Compound  Space group  Method  CBM effective mass [m0]
Li2VSbO6  P4/m  PBEsol  0.35
Mg6S5Se  P3m1  PBE+rVV10L  0.24